DFT results

r2SCAN+U gives NiO6PuY in P-31c an electron density of states mass of 10 m_e, an effective density of conduction states at 300 K of 8e+20 per cm³, a distance to the next conduction band of its spin of 0.03 eV, a hole mass of 14 m_e, a hole density of states mass of 16 m_e and an effective density of valence states at 300 K of 1.6e+21 per cm³.

r2SCAN+U gives Ag2CrF7 in C2/c an electron density of states mass of 9.2 m_e, an effective density of conduction states at 300 K of 7e+20 per cm³, a distance to the next conduction band of its spin of 0.00 eV, a distance to the conduction bottom of the other spin of 2.64 eV, a hole mass of 3.3 m_e and a hole density of states mass of 3.5 m_e.

DFT (r2SCAN) predicts that K2Zn6O7 in P42/mnm has an electron density of states mass of 0.28 m_e, an effective density of conduction states at 300 K of 3.7e+18 per cm³, a distance to the next conduction band of 1.50 eV, a hole mass of 2.6 m_e, a hole density of states mass of 5.7 m_e and an effective density of valence states at 300 K of 3.5e+20 per cm³.

r2SCAN+rVV10 gives XeF4 in P21/c an electron density of states mass of 7.1 m_e, an effective density of conduction states at 300 K of 4.8e+20 per cm³, a distance to the next conduction band of 0.00 eV, a hole mass of 3.1 m_e, a hole density of states mass of 4.0 m_e and an effective density of valence states at 300 K of 2e+20 per cm³.

DFT (r2SCAN) gives KRhF4 in P21/c an electron density of states mass of 6.2 m_e, an effective density of conduction states at 300 K of 3.9e+20 per cm³, a distance to the next conduction band of 0.87 eV, a hole mass of 7.4 m_e, a hole density of states mass of 18 m_e and an effective density of valence states at 300 K of 1.9e+21 per cm³.

DFT (r2SCAN) predicts that YBiO3 in C2/m has an electron density of states mass of 1.3 m_e, an effective density of conduction states at 300 K of 3.7e+19 per cm³, a distance to the next conduction band of 0.17 eV, a hole mass of 2.5 m_e, a hole density of states mass of 4.5 m_e and an effective density of valence states at 300 K of 2.4e+20 per cm³.

DFT (r2SCAN) gives AcO8Rb3Ta2 in P-3m1 an electron density of states mass of 0.50 m_e, an effective density of conduction states at 300 K of 8.8e+18 per cm³, a distance to the next conduction band of 0.73 eV, a hole mass of 8.2 m_e, a hole density of states mass of 13 m_e and an effective density of valence states at 300 K of 1.2e+21 per cm³.

DFT (r2SCAN) predicts that BeCaF5Na in C2/c has an electron density of states mass of 0.62 m_e, an effective density of conduction states at 300 K of 1.2e+19 per cm³, a distance to the next conduction band of 2.14 eV, a hole mass of 14 m_e, a hole density of states mass of 12 m_e and an effective density of valence states at 300 K of 1e+21 per cm³.